DFT results

| formula | system | method | remark | enthalpy at 298 K with respect to the infinitely separated reactants [kJ mol⁻¹] |
|---|---|---|---|---|
| the reactant complex of the gas-phase protolysis Nb(CH3O)5 + N2H4 → Nb(NH2NH)(CH3O)4 + CH3OH | singlet | PW6B95-D3(BJ)//ωB97X-D3(BJ) | not checked against measurements | -65.9 |
| product complex of the gas-phase protolysis Ir(cod)Cp + HI → Ir(cod)I + CpH | singlet; cod: 1,5-cyclooctadiene | ωB97M-V//ωB97X-D3(BJ) | not checked against measurements | -48.3 |
| reactant complex of the gas-phase abstraction Ti(CH3CH(CH3)O)4 + H → Ti(CH3CH(CH3)O)3(CH3C(CH3)O) + H2 | doublet | ωB97M-V//ωB97X-D3(BJ) | not checked against measurements | 0.8 |
| reactant complex of the gas-phase ligand exchange Mo((CH3)3CN)2(N(CH3)2)2 + Al(CH3)3 → Mo((CH3)3CN)2(N(CH3)2)(CH3) + Al(N(CH3)2)(CH3)2 | singlet | PBE0-D3(BJ)//ωB97X-D3(BJ) | not checked against measurements | -106.5 |
| encounter complex for gas-phase conversion of ReF6 and AlH(CH3)2 into ReHF5 and Al(CH3)2F by ligand exchange | doublet | r2SCAN-D4//ωB97X-D3(BJ) | not checked against measurements; strong spin-orbit coupling is left out | -33.3 |
| intermediate of the gas-phase ligand exchange Sc(MeCp)3 + AlCl3 → Sc(MeCp)2Cl + Al(MeCp)Cl2 | singlet, with both the old and the new bonds | PW6B95-D3(BJ)//ωB97X-D3(BJ) | not checked against measurements | -158.2 |
| product complex of the gas-phase ligand exchange Cu(dmap)2 + AlCl3 → Cu(dmap)Cl + Al(dmap)Cl2 | doublet; dmap: 1-dimethylamino-2-propoxide | PW6B95-D3(BJ)//ωB97X-D3(BJ) | not checked against measurements | -333.5 |
| product complex (PC) for AlF3 + HBr → AlBrF2 + HF (protolysis, gas phase) | singlet | ωB97M-V//ωB97X-D3(BJ) | not checked against measurements | -37.0 |
| product complex (PC) for SiF4 + CH3C(O)OH → SiF3OC(CH3)(O) + HF (protolysis, gas phase) | singlet | r2SCAN-D4//ωB97X-D3(BJ) | not checked against measurements | 19.8 |
| product complex of the gas-phase silylation Ni(CH2CHCH2)Cp + Si2Cl6 → Ni(SiCl3)Cp + SiCl3CH2CHCH2 | singlet | PBE0-D3(BJ)//ωB97X-D3(BJ) | not checked against measurements | -119.5 |
| the product complex of the gas-phase protolysis MoO2(acac)2 + HI → MoO2(acac)I + Hacac | singlet; Hacac: acetylacetone (enol), acac: acetylacetonate | r2SCAN-D4//ωB97X-D3(BJ) | not checked against measurements | -42.5 |
| reactant-side complex (gas-phase protolysis, Ta(NH2)2I3 + NH3 → Ta(NH2)3I2 + HI) | singlet | r2SCAN-D4//ωB97X-D3(BJ) | not checked against measurements | -100.5 |
| the reactant complex of the gas-phase protolysis Al(C2H5)2Cl + HCl → Al(C2H5)Cl2 + C2H6 | singlet | r2SCAN-D4//ωB97X-D3(BJ) | not checked against measurements | -30.9 |
| product complex of the gas-phase protolysis YCp3 + HI → YCp2I + CpH | singlet | PW6B95-D3(BJ)//ωB97X-D3(BJ) | not checked against measurements | -104.5 |
| reactant complex of the gas-phase abstraction Mo((CH3)3CN)2Cl2 + SiCl3 → Mo((CH3)3CN)2Cl + SiCl4 | doublet | PBE0-D3(BJ)//ωB97X-D3(BJ) | not checked against measurements | -39.4 |
| InF3···SiH2Cl2 precursor complex on the gas-phase silylation pathway to In(SiHCl2)F2 + HF | singlet | ωB97M-V//ωB97X-D3(BJ) | not checked against measurements | -60.7 |